We ran ensemble Monte Carlo (on r²SCAN's valleys corrected by HSE06) on monoclinic GaTe (C2/m) (remark: with couplings borrowed from higher states) and found that its maximum drift velocity of electrons is 0.56 10⁷ cm/s, its field at which electrons reach 90% of their maximum velocity is 25 kV/cm, its electron mobility along the field by Monte Carlo is 330 cm²/(V s), its mean energy of electrons at 20 kV/cm is 0.065 eV, its mean velocity of electrons over their first 50 nm at 20 kV/cm is 0.46 10⁷ cm/s and its drift velocity of electrons at 20 kV/cm is 0.471 10⁷ cm/s.